Calculated properties

DFT (PBEsol) predicts that YAl2S3 [P-3m1] has a density of electronic states g(E) within roughly 0.2 eV on either side of the Fermi level of 0.364 states/eV per atom, an isotropic shear modulus μ (Hill approximation) of 58.08 GPa, a polycrystalline Young's modulus (Hill) of 141.4 GPa, a second-order elastic constant C11 of 154.1 GPa, a second-order elastic constant C12 of 34.77 GPa and a second-order elastic constant C13 of 56.94 GPa.